Computed values

r2SCAN on r2SCAN+rVV10 geometries gives intact adsorbed HfI4 on clean NiSi(010) slab (Miller indices referred to the Pnma cell with b shortest) (0.89 nm⁻² coverage) (remark: the thin slab distorts; the surface is metastable, as it has a lower form; partly dissociated, with a bond stretched by over 18%; at best metastable, as a reacted form is lower) a work function with the adsorbate of 4.78 eV.